Compound	Case	Theory	Remark	(+6/+5) charge transition level above the a-In2O3 VBM [eV]	(+5/+4) charge transition level above the a-In2O3 VBM [eV]	(+4/+3) charge transition level above the a-In2O3 VBM [eV]
near-interface O vacancy with added NH, for a-HfO2 on a-In2O3	depth in a-HfO2 = 5.4 Å, relative to interface 1	TASK	one site in one model; a metastable level in HSE06; the passivant doesn't stay bonded at the defect; includes a wider rearrangement of the stack; an unsure charge correction; its depth differs with its charge; the same calculation in HSE06 missed its lab check	0.92	0.16	1.25